Computed values

## CrNaF6 [Fm-3m, #225], Sr substitutional on Na, substitution level 1/4
r2SCAN+rVV10 results
remark: doubtful: the run may have ended in a false, metastable or unconverged electronic or spin state
DOS within ~0.4 eV of EF: 0.395 states/eV per atom

## ZrHfSbAs [P-6m2, #187], (11-20)-oriented surface, 3.9 Å thick layer
PET-OMat-S (machine-learned potential) results
γ_surf: 0.91 J/m^2

## Zn2HgS2Se [R3m, #160]
HSE06 results
atomic volume: 22.9 Å³ per atom

## RhPdZnGa [P4mm]
GGA-PBEsol results
compression modulus: 187 GPa